r2SCAN+rVV10 run on CrCoCs2S4 in C2/m finished: energy gain of the most stable spin configuration, collinear or otherwise, over ferromagnetic alignment = 147 meV per magnetic atom
r²SCAN run on MoMnN2 in Pbcm finished: energy gain of the most stable spin configuration, collinear or otherwise, over ferromagnetic alignment = 307 meV per magnetic atom
r2SCAN+U run on FeSbO4 in Cm finished: energy gain of the most stable spin configuration, collinear or otherwise, over ferromagnetic alignment = 75 meV per magnetic atom
r2SCAN+rVV10 run on Cs2Cr3S4 in Cm finished: energy gain of the most stable spin configuration, collinear or otherwise, over ferromagnetic alignment = 191 meV per magnetic atom
r²SCAN run on Li3Mn2SnAs in P4mm finished: energy gain of the most stable spin configuration, collinear or otherwise, over ferromagnetic alignment = 265 meV per magnetic atom
r²SCAN run on Li2Fe5S8 in P1 finished: energy gain of the most stable spin configuration, collinear or otherwise, over ferromagnetic alignment = 451 meV per magnetic atom
r2SCAN+U run on CrSbO4 in I41md finished: energy gain of the most stable spin configuration, collinear or otherwise, over ferromagnetic alignment = 9 meV per magnetic atom